{"compound": "a free-standing (110) film of 12 cation layers cut from monoclinic (P21/c) HfO2", "system": "bare", "method": "r2SCAN+rVV10", "remark": "not checked against measurements", "surface energy (mean of both faces) [J m⁻²]": 1.90, "excess energy over the monoclinic bulk crystal (space group P21/c) [meV per cation]": 375.0, "magnitude of the vacuum-level step across the film [eV]": 0.00}